tetragonal AgLi₂F₃ (I4/mmm, no. 139) was studied in HSE06@PBE, where its calculated band gap equals 2.87 eV.